DFT results

Crystal & Space group & Theory & Formation energy [eV/atom] \\
\hline
tetragonal AlInNa$_{2}$S$_{4}$ & #82 & r2SCAN+rVV10 & -1.23 \\
trigonal Bi$_{2}$Cl$_{9}$Cs$_{2}$K & #150 & r2SCAN+rVV10 & -1.75 \\
triclinic C$_{16}$H$_{14}$N$_{2}$O$_{3}$ & #2 & r2SCAN+rVV10 & -0.20 \\
orthorhombic LiNb$_{8}$O$_{14}$ & #55 & r²SCAN & -2.62 \\
rhombohedral Cr$_{2}$NRu & #160 & r²SCAN & -0.29 \\
tetragonal AsHMgSr & #129 & r²SCAN & -0.96 \\
monoclinic PSc$_{3}$Te & #11 & r²SCAN & -1.24 \\
CsScTe2 & R-3m & r2SCAN+rVV10 & -1.48 \\